reaction O2* → 2 O* on Si-terminated Mo3Si(110) precovered with 17.0 O per nm², supercell area of 1.35 nm² by rev-vdW-DF2 (remark: the layer has a lower arrangement that the search missed; the surface itself rearranges; counts from the reactant's rearranged layer; the search may have missed a lower arrangement of the layer; may include a further rebuilding of the surface) => d(O–O) at the saddle point for the bond being cleaved 1.97 angstrom, TS imaginary mode frequency with a frozen slab (absolute value) 349 cm-1, net Bader charge of the adsorbate at the transition state -1.87 e, zero-point energy correction to the forward activation energy -0.03 eV